Relaxed structures from a DFT study of the reaction La-O + HBr → La-Br + H-O of one molecule with one La-O bond in amorphous LaAlO3

They can include metastable forms, forms that only their symmetry keeps from distorting, and reference structures, such as a clean host or a free molecule. Many lattices were held, and may come from another functional. Learned potentials proposed many of the starting structures, and made any amorphous part.

A cell of the film after the reaction (21 Al, 1 Br, 1 H, 21 La and 63 O atoms), relaxed in r2SCAN+rVV10:
107
Lattice="11.4109 -0.0648 0.4733 -0.0711 11.2932 -0.0575 0.4808 -0.0543 11.5943" pbc="T T T"
O 2.86 9.034 0.114
O 3.593 5.325 0.228
La 0.368 8.77 0.443
O 10.21 10.831 0.396
Br 7.671 7.359 0.71
O 5.473 9.615 0.679
La 7.415 10.609 0.713
O 9.603 2.435 0.756
O 5.557 1.469 1.139
Al 1.266 2.549 1.225
La 8.346 4.322 1.351
La 3.831 10.928 1.427
Al 10.031 0.922 1.527
Al 0.4 5.674 1.572
O 1.12 4.125 1.99
O 2.415 1.491 2.104
O 1.486 6.941 2.159
H 6.078 6.815 2.264
La 3.35 4.874 2.414
O 0.639 10.234 2.378
O 5.123 6.85 2.518
O 8.797 0.262 2.624
O 11.36 1.55 2.557
Al 5.8 2.226 2.717
Al 1.135 0.556 2.931
O 10.278 5.29 2.877
O 10.283 8.059 2.891
O 7.239 3.182 3.018
O 4.722 3.443 3.467
Al 9.475 6.675 3.588
Al 2.12 7.661 3.628
O 3.415 8.875 3.597
O 5.185 0.83 3.668
O 7.754 6.482 3.662
Al 5.002 8.129 3.803
O 6.191 9.44 3.801
Al 11.061 9.197 3.974
Al 9.031 0.156 4.35
O 2.875 6.264 4.361
O 0.851 8.471 4.533
O 1.564 0.466 4.586
Al 5.906 10.963 4.619
La 10.976 3.502 4.677
O 2.057 3.617 4.652
La 6.389 4.909 4.696
O 9.796 9.989 4.862
O 9.921 1.487 5.03
La 3.557 1.982 5.219
O 7.538 0.126 5.271
O 5.463 7.345 5.286
O 9.743 6.782 5.364
O 8.666 4.168 5.462
La 7.739 8.407 5.531
Al 2.399 5.1 5.578
O 4.837 10.88 6.027
O 0.775 5.39 6.112
La 2.544 9.927 6.06
O 5.712 3.068 6.369
Al 8.92 5.588 6.43
La 7.994 2.19 6.735
O 3.672 4.842 6.747
O 7.345 6.231 6.771
La 11.344 0.686 6.941
O 2.435 0.89 6.993
O 10.765 2.974 7.035
La 11.258 7.536 7.103
O 2.498 7.868 7.094
O 0.382 9.836 7.085
O 6.601 9.245 7.45
La 4.963 7.073 7.614
Al 4.831 3.86 7.682
Al 5.442 10.578 7.671
Al 11.394 4.399 7.855
O 9.893 5.408 7.877
O 9.136 8.245 7.983
O 9.182 0.538 8.124
O 6.355 0.601 8.504
O 4.151 9.814 8.566
O 5.562 5.057 8.708
O 7.934 3.145 8.84
O 0.792 3.797 8.771
O 0.775 6.614 8.813
Al 2.089 7.8 8.796
Al 7.637 8.642 8.775
O 4.051 2.925 8.943
Al 7.895 0.231 9.24
La 2.334 1.37 9.281
O 11.53 0.819 9.419
La 7.834 5.423 9.447
O 6.537 7.505 9.505
O 3.479 7.093 9.586
O 1.706 9.335 9.65
La 10.605 9.948 9.659
O 8.059 9.92 9.882
La 10.085 2.541 10.009
La 2.638 4.806 10.012
Al 3.354 9.859 10.149
La 6.053 2.454 10.542
O 9.883 5.004 10.722
Al 11.062 6.295 10.664
O 3.696 0.174 10.841
O 8.048 1.075 10.755
O 10.697 7.985 10.955
O 1.996 2.781 11.168
O 7.148 4.205 11.421
O 0.818 6.035 11.492
La 5.108 7.38 11.463

A cell of the film after the reaction (21 Al, 1 Br, 1 H, 21 La and 63 O atoms), relaxed in r2SCAN+rVV10:
107
Lattice="11.3335 0.2882 -0.0086 0.2871 11.6971 -0.0425 -0.0135 -0.0481 11.3917" pbc="T T T"
O 6.255 3.947 0.032
Al 6.576 5.664 0.117
Al 2.521 9.655 0.085
O 3.08 8.021 0.426
Al 10.678 9.226 0.393
Al 2.363 3.769 0.617
La 11.227 1.062 0.653
O 5.183 1.32 0.799
O 9.516 3.042 0.938
O 8.065 6.274 0.892
O 5.402 6.67 0.955
La 10.338 5.228 1.102
O 1.607 5.291 1.076
O 1.192 2.632 1.235
O 3.188 10.841 1.171
Al 5.413 2.994 1.265
O 3.805 3.586 1.582
Al 4.065 7.463 1.787
O 9.244 0.45 2.071
La 5.699 10.989 2.105
O 10.503 9.449 2.192
O 7.661 9.725 2.427
O 4.955 8.753 2.609
O 6.388 3.025 2.723
La 7.165 7.524 2.749
Al 9.155 10.595 2.671
Al 1.81 5.685 2.832
Al 2.454 10.716 2.76
O 0.879 0.192 2.913
La 2.539 2.02 3.143
La 8.791 2.587 3.117
O 3.331 6.535 3.058
O 0.391 6.67 3.063
O 9.533 4.881 3.248
Al 0.326 8.37 3.344
O 1.902 9.169 3.333
O 3.787 11.283 3.756
O 2.073 4.298 3.924
O 6.578 0.477 3.993
Al 6.068 2.141 4.224
O 9.04 10.644 4.486
O 4.422 2.379 4.649
O 5.892 6.884 4.574
O 8.93 7.455 4.611
Al 9.706 5.786 4.732
La 4.369 4.973 4.802
La 4.017 8.873 4.864
O 11.073 9.057 4.972
O 9.797 1.838 5.161
La 0.337 11.496 5.175
O 1.73 1.517 5.27
O 7.234 2.865 5.269
Al 9.311 9.075 5.304
Al 7.386 11.065 5.272
O 11.192 5.708 5.644
O 5.703 10.454 5.718
O 8.662 5.113 6.016
O 3.117 6.981 6.069
La 3.715 0.559 6.228
La 1.284 3.59 6.183
O 7.749 9.322 6.219
Al 8.431 2.079 6.251
O 2.55 10.362 6.375
La 7.242 6.794 6.484
O 7.52 0.541 6.675
O 3.319 4.072 6.698
La 0.851 7.31 6.701
O 5.379 5.57 7.024
O 0.155 0.407 7.416
Al 4.202 6.831 7.432
O 5.171 8.323 7.449
Al 6.3 9.719 7.392
O 9.13 2.535 7.823
O 9.425 7.177 7.805
H 9.537 8.16 7.813
Br 10.093 10.084 7.76
La 10.076 4.857 7.924
O 5.671 11.276 8.141
O 0.832 5.52 8.194
Al 6.736 0.733 8.27
Al 10.613 1.742 8.434
O 3.309 1.766 8.379
O 0.458 2.789 8.517
La 4.612 3.964 8.627
La 1.587 10.462 8.575
O 6.26 2.357 8.676
O 1.405 8.196 8.723
O 7.2 9.174 8.982
O 3.772 6.434 9.073
Al 1.911 2.259 9.36
O 7.509 0.284 9.776
O 6.628 6.322 9.899
O 10.142 1.322 10.035
O 3.431 9.937 9.998
O 9.397 4.939 10.107
La 1.621 6.424 10.136
La 8.738 7.338 10.13
La 5.119 8.193 10.116
La 4.226 0.322 10.3
O 1.742 0.768 10.271
O 2.594 3.652 10.27
Al 7.662 10.344 10.307
La 8.228 2.644 10.377
O 9.094 9.618 11.076
O 6.12 10.197 11.203
O 10.82 7.48 11.32
O 0.763 9.834 11.342

A cell of the film after the reaction (21 Al, 1 Br, 1 H, 21 La and 63 O atoms), relaxed in r2SCAN+rVV10:
107
Lattice="11.4109 -0.0648 0.4733 -0.0711 11.2932 -0.0575 0.4808 -0.0543 11.5943" pbc="T T T"
O 2.939 9.167 0.098
La 0.483 8.795 0.448
O 5.591 9.737 0.625
Br 7.661 7.302 0.704
La 7.681 10.333 0.736
O 9.608 2.518 0.776
O 5.299 1.796 1.107
Al 1.341 2.592 1.255
La 8.388 4.39 1.389
La 3.947 11.05 1.379
Al 10.055 0.997 1.527
Al 0.468 5.69 1.565
O 1.237 4.178 2.002
O 2.432 1.462 2.104
O 1.529 7.011 2.095
La 3.498 4.992 2.351
O 4.794 6.95 2.354
O 0.599 10.263 2.359
O 8.837 0.292 2.613
O 11.391 1.616 2.567
Al 5.745 2.327 2.711
O 10.334 5.281 2.845
Al 1.143 0.561 2.93
O 7.209 3.257 2.94
O 10.293 8.066 2.859
O 5.241 0.845 3.591
O 4.707 3.494 3.578
O 7.826 6.433 3.643
Al 9.535 6.665 3.571
Al 2.165 7.67 3.612
Al 5.014 8.092 3.675
O 3.425 8.922 3.729
O 6.216 9.432 3.741
Al 11.064 9.197 3.957
Al 9.055 0.164 4.341
O 2.765 6.209 4.35
O 0.86 8.468 4.497
O 1.587 0.435 4.582
Al 5.937 10.965 4.558
O 1.975 3.507 4.739
La 11.008 3.496 4.689
La 6.402 4.94 4.701
O 9.786 9.976 4.839
O 9.958 1.478 5.037
O 7.553 0.152 5.243
La 3.586 1.971 5.228
O 5.499 7.3 5.184
O 9.8 6.761 5.339
La 7.743 8.38 5.441
O 8.691 4.147 5.465
Al 2.374 5.034 5.564
La 2.591 9.911 6.013
O 4.887 10.895 5.988
O 0.767 5.344 6.143
O 5.774 3.045 6.386
Al 8.956 5.588 6.399
O 3.688 4.8 6.689
La 8.04 2.177 6.771
O 7.389 6.25 6.752
La 11.392 0.682 6.933
O 2.468 0.89 7.002
O 10.715 2.938 7.107
La 11.311 7.517 7.073
O 2.529 7.865 7.096
O 0.417 9.83 7.063
O 6.681 9.235 7.393
Al 4.857 3.869 7.644
La 4.973 7.111 7.593
Al 5.513 10.56 7.619
Al 11.375 4.37 7.879
O 9.888 5.393 7.871
O 9.221 8.208 7.997
O 9.22 0.544 8.182
O 6.418 0.552 8.515
O 4.244 9.753 8.512
O 5.577 5.1 8.627
Al 7.702 8.621 8.73
O 0.798 3.822 8.806
O 0.752 6.713 8.832
Al 2.12 7.841 8.801
O 4.084 2.939 8.916
O 7.928 3.126 8.937
Al 7.946 0.185 9.3
La 2.333 1.411 9.272
O 11.56 0.822 9.408
La 7.836 5.445 9.357
O 6.577 7.513 9.472
O 3.488 7.11 9.608
O 1.788 9.408 9.637
La 10.689 9.922 9.625
O 8.156 9.862 9.869
La 10.094 2.51 10.017
La 2.696 4.835 10.013
Al 3.464 9.919 10.095
La 5.971 2.261 10.455
O 3.91 0.261 10.693
O 9.849 5.043 10.733
Al 11.062 6.329 10.693
O 8.023 0.998 10.842
O 10.734 8.027 11.059
O 2.064 2.798 11.189
O 6.92 4.329 11.459
O 0.862 6.01 11.472
H 6.006 4.689 11.643
La 5.181 7.479 11.555
O 4.331 5.188 11.701
O 10.725 10.87 11.963

A cell of the film after the reaction (21 Al, 1 Br, 1 H, 21 La and 63 O atoms), relaxed in r2SCAN+rVV10:
107
Lattice="11.3085 -0.0974 0.2055 -0.0969 11.4172 0.0077 0.2044 0.0072 11.6078" pbc="T T T"
La 10.054 0.743 0.234
Al 9.411 4.159 0.43
O 8.076 5.526 0.401
O 11.026 3.188 0.543
O 5.188 4.017 0.616
O 0.955 5.902 0.595
La 3.519 5.887 0.635
Al 1.29 10.461 0.731
O 0.879 0.731 0.98
O 8.291 2.853 1.01
O 2.446 3.695 0.98
O 6.205 9.928 0.977
O 3.917 1.303 1.252
Al 0.549 4.402 1.466
Al 4.21 3.005 1.671
O 0.144 9.351 1.706
O 5.36 6.818 1.827
La 10.233 7.214 1.845
O 10.081 4.886 2.036
O 8.554 11.332 1.967
O 8.167 8.144 2.083
Al 7.634 9.847 2.051
La 6.914 4.893 2.361
O 2.243 10.473 2.455
La 4.644 10.619 2.702
O 5.776 2.893 2.833
La 1.688 1.544 2.861
La 7.953 1.731 3.218
O 0.91 4.137 3.174
Al 0.769 9.894 3.244
O 3.21 5.96 3.258
O 3.482 3.178 3.35
Al 4.656 6.935 3.464
O 6.885 9.817 3.71
O 4.029 8.544 3.842
Al 2.494 4.521 3.874
O 0.168 11.312 4.029
O 9.947 6.938 4.25
O 6.054 0.848 4.251
O 3.562 0.868 4.302
Al 4.841 2.231 4.289
O 8.129 4.041 4.315
O 6.012 6.225 4.371
O 0.939 8.526 4.375
La 7.754 7.853 4.66
Al 2.629 8.547 4.934
La 10.296 4.605 4.972
O 8.983 0.745 5.074
O 0.089 2.31 5.335
Al 10.658 0.585 5.475
Al 10.844 7.781 5.534
O 2.129 4.214 5.554
Al 3.405 0.216 5.903
O 4.948 3.067 5.852
O 2.671 10.038 5.851
La 6.995 10.987 5.928
O 3.035 7.392 6.143
O 9.704 9.022 6.069
La 6.759 4.598 6.223
Al 1.464 2.777 6.325
O 11.264 6.487 6.634
O 8.042 6.517 6.69
O 6.58 8.779 6.69
O 2.449 1.398 6.819
O 4.82 -0.013 6.949
O 9.415 4.271 7.102
O 10.818 0.038 7.155
La 2.066 5.759 7.377
La 4.315 8.921 7.425
Br 7.314 1.955 7.457
Al 9.731 9.996 7.554
O 0.928 3.506 7.816
O 5.424 6.592 7.811
Al 7.008 7.434 7.761
La 4.485 2.263 8.13
O 8.212 10.625 8.137
La 10.048 2.428 8.31
La 9.789 6.055 8.642
La 1.223 11.196 8.674
O 6.141 4.116 8.775
O 10.687 9.225 8.778
O 2.633 9.411 8.87
O 3.517 4.561 8.971
Al 5.057 5.448 9.106
H 8.653 0.54 9.268
O 7.897 7.475 9.256
O 0.857 5.873 9.366
O 11.436 1.426 9.86
O 2.967 1.478 9.871
O 5.131 9.088 9.87
O 8.571 1.159 10.051
La 1.531 3.363 10.198
O 9.523 4.034 10.16
La 6.9 10.591 10.192
O 5.549 1.115 10.394
Al 3.449 9.131 10.386
Al 10.423 9.17 10.508
O 5.297 6.264 10.605
La 7.054 3.132 10.706
Al 1.06 6.906 10.742
O 0.441 10.318 10.838
O 10.77 7.541 11.043
O 2.584 7.755 11.037
O 8.919 9.779 11.142
Al 3.963 0.79 11.166
O 3.164 10.54 11.447
La 7.045 7.507 11.489

A cell of the film after the gas was taken out (21 Al, 21 La and 63 O atoms), relaxed in r2SCAN+rVV10:
105
Lattice="11.3085 -0.0974 0.2055 -0.0969 11.4172 0.0077 0.2044 0.0072 11.6078" pbc="T T T"
La 9.989 0.771 0.206
O 11.055 3.2 0.537
Al 9.447 4.19 0.503
O 8.157 5.61 0.506
O 1.006 5.908 0.576
La 3.567 5.851 0.574
Al 1.261 10.466 0.75
O 5.173 4.045 0.751
O 0.812 0.722 1.013
O 6.248 10.005 0.999
O 8.305 2.929 1.117
O 2.458 3.704 1.06
O 3.923 1.316 1.282
Al 0.65 4.393 1.467
O 0.19 9.265 1.689
Al 4.18 3.009 1.751
O 5.303 6.927 1.793
La 10.197 7.174 1.792
O 8.689 -0.069 2.01
O 10.181 4.872 2.078
O 8.165 8.182 2.066
Al 7.641 9.881 2.108
La 6.883 4.963 2.389
O 2.194 10.501 2.516
La 4.611 10.592 2.653
La 1.655 1.506 2.916
O 5.805 2.926 2.915
La 7.953 1.775 3.202
O 0.946 4.162 3.213
Al 0.719 9.849 3.249
O 3.26 5.91 3.274
O 3.499 3.115 3.442
Al 4.64 6.97 3.46
O 6.952 9.804 3.791
Al 2.528 4.49 3.917
O 4 8.558 3.914
O -0.022 11.25 3.94
O 6.043 0.739 4.085
O 9.971 6.919 4.231
Al 4.883 2.14 4.301
O 8.167 4.084 4.257
O 3.57 0.814 4.366
O 6.012 6.262 4.353
O 0.943 8.542 4.45
La 7.788 7.845 4.675
La 10.307 4.556 4.943
Al 2.622 8.588 5.032
O 0.23 2.256 5.136
O 8.928 1.007 5.282
Al 10.634 0.629 5.412
O 2.231 4.146 5.617
Al 10.839 7.731 5.55
O 5.272 2.751 5.931
La 6.949 11.074 5.918
Al 3.428 0.219 5.982
O 2.677 10.048 5.995
O 9.712 8.998 6.073
La 6.863 4.509 6.22
O 3.024 7.416 6.238
Al 1.412 2.744 6.346
O 11.239 6.373 6.602
O 8.133 6.463 6.673
O 6.684 8.811 6.783
O 2.477 1.427 6.89
O 4.887 -0.014 7.002
O 10.887 0.059 7.061
O 9.121 3.97 7.084
La 2.065 5.717 7.365
La 4.395 8.879 7.5
Al 9.743 10.067 7.482
O 0.663 3.5 7.726
O 5.55 6.499 7.784
Al 7.116 7.387 7.758
O 8.279 10.955 7.951
La 4.523 2.182 8.226
La 9.614 2.023 8.285
O 6.234 3.883 8.627
La 9.782 5.812 8.649
O 10.677 9.345 8.748
La 1.22 11.196 8.654
O 3.592 4.471 8.876
O 2.786 9.564 8.92
Al 5.171 5.295 9.014
O 8.002 7.394 9.255
O 0.886 5.824 9.367
O 11.249 1.382 9.76
O 2.85 1.475 9.924
O 5.239 9.047 9.971
La 1.332 3.34 10.056
La 7.041 10.802 10.112
O 8.323 1.384 10.184
O 9.497 4.066 10.237
O 5.448 1.157 10.34
Al 3.538 9.166 10.44
Al 10.457 9.19 10.473
O 5.499 6.005 10.554
Al 1.102 6.901 10.721
La 7.064 3.246 10.819
O 0.474 10.323 10.83
O 2.666 7.716 10.925
O 10.825 7.561 10.993
O 8.954 9.855 11.064
Al 3.904 0.815 11.196
La 7.033 7.59 11.447
O 3.19 10.532 11.543

A cell of the film after the reaction (21 Al, 1 Br, 1 H, 21 La and 63 O atoms), relaxed in r2SCAN+rVV10:
107
Lattice="11.3335 0.2882 -0.0086 0.2871 11.6971 -0.0425 -0.0135 -0.0481 11.3917" pbc="T T T"
O 10.853 7.632 -0.028
Al 6.758 5.947 0.139
Al 2.482 9.659 0.061
O 3.025 8.048 0.437
Al 10.657 9.327 0.396
La 11.179 1.1 0.602
Al 2.17 3.761 0.567
O 9.399 3.123 0.846
O 5.474 6.931 0.846
Al 5.318 3.062 0.931
O 1.58 5.359 1.03
O 8.205 6.479 0.986
La 10.275 5.366 1.081
O 3.228 10.858 1.1
O 1.024 2.682 1.29
O 3.672 3.461 1.39
Al 4.099 7.555 1.748
O 9.212 0.48 1.976
La 5.713 10.957 1.98
O 5.947 1.899 2.137
O 10.516 9.545 2.191
O 7.668 9.719 2.2
Al 9.105 10.627 2.582
Al 1.836 5.892 2.728
O 4.966 8.815 2.659
Al 2.52 10.824 2.731
O 0.941 0.315 2.847
Br 6.24 4.702 2.921
La 7.126 7.572 2.879
La 8.806 2.596 2.996
O 3.335 6.675 3.015
O 0.427 6.832 3.099
La 2.487 2.149 3.195
O 9.609 4.818 3.239
Al 0.348 8.523 3.373
O 1.894 9.35 3.401
O 3.807 11.545 3.67
O 1.638 4.457 3.838
Al 5.922 1.787 3.909
O 6.713 11.838 3.948
H 0.737 4.644 4.231
O 8.985 10.582 4.361
O 8.999 7.415 4.623
O 4.505 2.39 4.737
Al 9.548 5.666 4.755
O 7.239 2.523 4.892
O 5.955 7.13 4.92
La 4.066 8.541 4.938
O 9.812 1.77 4.998
O 11.088 9.178 5.05
La 0.442 11.548 5.147
Al 9.331 9.061 5.203
Al 7.366 10.899 5.28
O 1.732 1.669 5.363
O 11.081 5.4 5.61
La 5.839 4.236 5.823
O 5.69 10.277 5.769
O 8.321 5.053 5.916
Al 8.44 1.872 6.059
La 3.719 0.473 6.172
O 7.948 9.422 6.278
La 1.786 3.77 6.427
O 2.939 7.108 6.372
O 2.352 10.615 6.505
O 7.488 0.449 6.572
La 0.611 7.183 6.676
La 7.374 7.1 6.79
O 3.739 4.634 6.992
Al 6.177 9.776 7.449
O 11.015 11.835 7.374
Al 4.168 6.464 7.49
O 8.977 2.476 7.645
O 5.815 5.648 7.633
O 5.158 8.28 7.564
O 9.62 7.089 7.667
La 10.018 4.744 7.808
O 6.134 2.573 7.909
Al 6.652 0.902 8.079
O 0.368 2.507 8.136
O 0.9 5.332 8.121
O 5.581 11.408 8.061
O 3.17 2.012 8.234
Al 10.384 1.587 8.28
La 1.274 10.355 8.603
O 0.77 8.163 8.739
O 7.239 9.353 8.891
Al 1.728 2.249 9.24
La 4.645 3.9 9.165
O 3.736 6.396 9.226
O 7.471 0.497 9.574
La 9.004 7.541 9.856
O 3.239 9.824 9.88
O 10.1 1.495 9.983
O 9.456 5.003 10.036
O 6.884 6.669 9.963
La 4.036 0.262 10.103
O 1.613 0.743 10.122
La 1.56 6.428 10.099
La 5.132 8.212 10.055
O 2.218 3.673 10.21
Al 7.679 10.548 10.182
La 8.205 2.783 10.345
O 5.078 2.071 10.844
O 9.177 9.841 10.912
O 6.105 10.457 11.053
O 6.296 4.207 11.345
O 0.74 9.933 11.347

A cell of the film with the gas or its products, at a minimum along the reaction's path (21 Al, 1 Br, 1 H, 21 La and 63 O atoms), relaxed in r2SCAN+rVV10:
107
Lattice="11.4109 -0.0648 0.4733 -0.0711 11.2932 -0.0575 0.4808 -0.0543 11.5943" pbc="T T T"
La 1.072 8.732 0.437
La 4.639 10.943 0.779
O 6.168 9.153 0.9
O 9.546 2.644 0.984
O 2.273 0.335 1.228
Al 1.852 2.252 1.196
La 8.386 9.531 1.197
La 8.103 4.523 1.261
O 5.839 3.502 1.475
Al 0.548 5.567 1.493
Al 10.066 1.089 1.617
O 1.294 4.012 1.803
O 0.216 1.553 2.075
O 3.472 2.422 2.069
O 1.611 6.896 2.067
La 3.521 4.832 2.311
O 0.34 9.929 2.277
Al 1.23 0.13 2.613
O 5.037 6.701 2.608
Al 5.221 2.427 2.679
O 9.172 0.052 2.771
O 10.476 5.328 2.885
O 9.711 8.155 2.944
O 7.823 6.044 3.142
O 5.258 0.746 3.259
Al 9.425 6.549 3.534
Br 7.697 2.594 3.612
Al 2.109 7.456 3.667
Al 5.02 8.104 3.675
O 6.25 9.4 3.716
O 3.36 8.705 3.764
Al 10.871 9.009 3.974
O 4.819 3.468 4.104
O 1.697 0.241 4.296
O 2.688 5.963 4.345
La 10.977 3.341 4.399
O 0.719 8.232 4.415
Al 6 11.01 4.379
Al 9.187 0.1 4.517
La 6.262 5.283 4.61
O 1.75 3.316 4.942
La 3.386 1.708 4.988
O 9.866 9.896 5.084
O 7.606 -0.056 5.266
O 10.055 1.387 5.288
O 9.561 6.847 5.282
O 5.481 7.437 5.261
H 5.577 3.056 5.617
O 9.018 4.091 5.559
Al 2.275 4.892 5.646
La 7.765 8.61 5.566
O 4.906 10.993 5.787
La 2.641 9.767 5.953
O 0.73 5.35 6.279
Al 8.923 5.583 6.346
O 5.875 3.104 6.558
O 3.647 4.806 6.742
O 7.313 6.169 6.669
O 2.555 0.817 6.933
La 11.642 0.77 7.015
O 2.349 7.769 7.025
La 8.226 2.171 7.12
La 11.186 7.582 7.072
O 0.439 9.862 7.091
O 6.667 9.291 7.432
Al 5.509 10.648 7.451
O 10.572 2.823 7.574
La 4.953 7.126 7.621
Al 4.768 3.894 7.724
O 9.844 5.536 7.829
Al 11.214 4.406 7.933
O 4.161 9.647 8.072
O 9.13 8.344 8.152
O 6.488 0.595 8.32
O 5.539 5.091 8.728
Al 1.968 7.979 8.716
O 9.126 0.773 8.934
O 0.422 0.884 8.927
Al 7.62 8.848 8.877
O 4.009 2.946 8.964
O 0.531 4.176 9.01
O 0.444 7.184 8.953
O 7.924 3.293 9.269
La 7.949 5.663 9.295
La 2.698 0.999 9.366
O 3.446 7.427 9.524
O 6.533 7.638 9.518
Al 7.552 0.375 9.746
O 1.906 9.505 9.696
La 10.59 10.077 9.693
Al 3.745 9.388 9.872
La 2.545 4.719 10.032
O 8.018 10.011 10.106
La 10.359 2.439 10.202
O 4.325 11.023 10.244
La 5.888 3.253 10.733
Al 10.979 6.644 10.9
O 9.704 5.488 10.982
O 2.22 2.57 11.08
O 6.818 1.066 11.189
O 7.007 5.316 11.363
O 0.91 6.15 11.46
O 10.593 8.282 11.515
O 4.14 5.088 11.632
O 3.85 8.905 11.643
La 5.536 7.137 11.695
O 10.468 -0.076 11.842

A cell of the film after the reaction (21 Al, 1 Br, 1 H, 21 La and 63 O atoms), relaxed in r2SCAN+rVV10:
107
Lattice="11.4109 -0.0648 0.4733 -0.0711 11.2932 -0.0575 0.4808 -0.0543 11.5943" pbc="T T T"
La 1.101 8.82 0.461
La 4.667 10.96 0.748
O 6.206 9.162 0.858
Al 1.833 2.226 1.122
O 9.57 2.696 1.077
O 2.276 0.312 1.226
La 8.4 9.585 1.177
La 8.123 4.562 1.313
O 6.014 3.449 1.45
Al 0.509 5.62 1.499
Al 10.097 1.118 1.641
O 3.571 2.476 1.652
O 1.27 4.045 1.742
O 0.263 1.553 2.102
O 1.592 6.927 2.073
La 3.459 4.874 2.266
O 0.364 9.972 2.344
Al 5.165 2.444 2.565
O 5.001 6.706 2.601
Al 1.307 0.151 2.681
O 9.186 0.093 2.776
O 10.451 5.354 2.896
O 9.694 8.168 2.944
O 5.21 0.795 3.24
O 7.781 6.051 3.25
Al 9.398 6.565 3.559
Al 2.083 7.464 3.679
Al 4.992 8.111 3.665
O 6.205 9.418 3.658
Br 7.634 2.644 3.787
O 3.333 8.706 3.763
O 4.667 3.534 3.892
Al 10.858 9.013 3.984
O 1.849 0.312 4.336
La 11.034 3.314 4.327
O 2.636 5.96 4.346
Al 5.982 11.031 4.327
O 0.698 8.231 4.427
Al 9.19 0.108 4.526
La 6.113 5.241 4.618
O 1.756 3.295 4.982
O 9.844 9.893 5.084
La 3.596 1.837 5.199
O 7.522 11.2 5.158
O 10.083 1.375 5.308
O 9.56 6.883 5.299
O 5.46 7.461 5.257
La 7.738 8.611 5.482
O 9.24 4.085 5.576
Al 2.295 4.874 5.654
O 4.919 10.971 5.764
La 2.655 9.787 5.938
Al 8.938 5.576 6.314
La 0.325 0.88 6.513
O 0.851 5.363 6.458
O 3.792 4.721 6.591
O 7.29 6.037 6.622
O 5.641 2.67 6.841
O 2.638 0.827 7.015
O 2.365 7.783 7.03
La 8.363 2.255 7.116
La 11.202 7.578 7.085
O 0.445 9.887 7.056
H 5.801 1.868 7.429
O 6.724 9.286 7.401
Al 5.53 10.596 7.413
O 10.637 2.811 7.642
La 4.961 7.108 7.625
Al 4.721 3.861 7.801
O 9.845 5.542 7.811
Al 11.209 4.422 7.992
O 4.208 9.604 8.06
O 9.166 8.311 8.212
O 6.441 0.615 8.264
O 5.549 5.073 8.72
Al 1.985 7.994 8.722
O 9.113 0.785 8.894
O 0.425 0.861 8.893
Al 7.641 8.838 8.865
O 0.438 7.249 8.974
O 3.871 3.024 9.067
O 0.396 4.246 9.13
O 7.974 3.306 9.27
La 7.974 5.661 9.308
La 2.679 0.972 9.41
O 3.46 7.432 9.525
O 6.535 7.636 9.49
La 10.588 10.086 9.648
Al 7.54 0.401 9.699
O 1.943 9.532 9.687
Al 3.779 9.378 9.858
La 2.43 4.705 10.124
O 8.003 10.039 10.063
O 4.357 11.015 10.217
La 10.393 2.382 10.264
La 5.876 3.293 10.788
Al 10.967 6.747 10.927
O 1.951 2.52 11.043
O 6.809 1.073 11.144
O 9.638 5.671 11.065
O 6.994 5.323 11.37
O 0.883 6.227 11.482
O 10.645 8.402 11.533
O 4.145 5.101 11.602
O 3.874 8.919 11.639
La 5.552 7.147 11.678
O 10.469 0.016 11.817

A cell of the film after the gas was taken out (21 Al, 21 La and 63 O atoms), relaxed in r2SCAN+rVV10:
105
Lattice="11.4109 -0.0648 0.4733 -0.0711 11.2932 -0.0575 0.4808 -0.0543 11.5943" pbc="T T T"
O 3.252 9.005 0.119
La 0.891 8.626 0.484
O 6.122 9.224 0.821
La 4.625 10.987 0.857
O 9.414 2.598 0.951
Al 2.368 2.523 1.059
La 8.312 9.455 1.203
O 4.215 2.713 1.309
La 8.204 4.61 1.322
Al 0.63 5.448 1.499
O 2.381 0.882 1.674
Al 9.844 1.05 1.671
O 1.504 3.93 1.863
O 1.589 6.859 2.101
La 3.634 5.07 2.313
O 0.495 10.053 2.296
O 5.002 6.883 2.387
O 6.768 3.424 2.636
O 8.745 0.118 2.746
Al 5.324 2.496 2.705
Al 1.129 0.376 2.765
O 11.186 1.4 2.823
O 10.062 8.038 2.802
O 10.547 5.183 2.893
O 7.912 6.177 3.198
O 5.266 0.854 3.335
Al 9.578 6.516 3.516
Al 2.081 7.484 3.699
Al 5.026 8.06 3.68
O 3.372 8.681 3.844
O 6.209 9.407 3.752
O 4.492 3.522 3.897
Al 10.945 9.079 3.92
O 2.643 5.978 4.35
La 10.982 3.207 4.434
Al 5.938 11.017 4.415
Al 9.029 0.097 4.477
O 1.62 0.375 4.458
O 0.732 8.323 4.453
La 6.411 4.867 4.661
O 9.713 9.849 4.879
O 1.707 3.282 5.052
O 5.542 7.235 5.161
O 7.487 0.105 5.313
O 9.864 1.364 5.319
La 3.561 1.888 5.315
O 9.661 6.749 5.274
O 8.712 4.045 5.36
La 7.717 8.397 5.51
Al 2.25 4.892 5.642
O 4.825 10.96 5.817
La 2.541 9.85 5.919
O 0.731 5.39 6.302
Al 8.924 5.486 6.291
O 5.885 3.139 6.43
O 3.611 4.784 6.748
O 7.359 6.153 6.684
O 2.488 0.821 7.015
La 11.567 0.813 7.021
O 2.36 7.828 7.03
La 8.04 2.1 7.057
La 11.167 7.568 7.085
O 0.347 9.889 7.097
O 6.607 9.22 7.363
O 10.498 2.863 7.454
La 4.91 7.138 7.545
Al 5.47 10.597 7.46
Al 4.861 3.898 7.629
O 9.805 5.454 7.793
Al 11.223 4.384 7.908
O 9.124 8.339 8.085
O 4.129 9.711 8.202
O 6.434 0.525 8.361
O 5.451 5.143 8.721
Al 1.973 7.997 8.724
O 4.086 2.9 8.826
Al 7.612 8.814 8.805
O 0.521 7.06 8.947
O 9.082 0.775 8.955
O 0.565 4.08 8.958
O 7.801 3.248 9.215
La 2.619 1.081 9.337
La 7.885 5.578 9.275
O 11.737 0.866 9.459
O 3.451 7.455 9.541
O 6.563 7.587 9.466
O 1.804 9.484 9.739
La 10.542 10.1 9.707
Al 7.531 0.337 9.759
La 2.609 4.832 9.842
Al 3.629 9.484 9.963
O 7.991 9.965 10.056
La 10.225 2.509 10.166
O 4.119 11.136 10.424
La 5.779 3.148 10.645
O 9.701 5.37 10.846
Al 10.979 6.535 10.848
O 2.456 2.729 10.999
O 6.805 1.045 11.203
O 10.531 8.163 11.448
O 6.909 5.078 11.465
O 0.868 6.031 11.476
La 5.439 7.19 11.546
O 4.021 5.233 11.594
O 10.327 11.077 11.908
